Simulation summary

amorphous-phase InGaZnO4, Zn atom (bonded to 5 O; to 4 O without the defect; 3.43 Å from the defect) at an O vacancy holding one H (charge -1; as H on metal; the missing O was bonded to 2 In and 2 Zn; nearest metals Zn at 1.6 Å, Zn at 2.2 Å, In at 2.3 Å, In at 2.6 Å and Zn at 3.1 Å); r2SCAN meta-GGA (remark: such values missed their lab check; a learned potential made the glass; it may ionize in a larger cell; metals trap two of the electrons, and in HSE06 such forms are almost never as stable as charge +1; includes a lasting rearrangement of the glass); ⁶⁷Zn quadrupole coupling C_Q (eQV_zz/h) 24.2 MHz; EFG asymmetry parameter η 0.34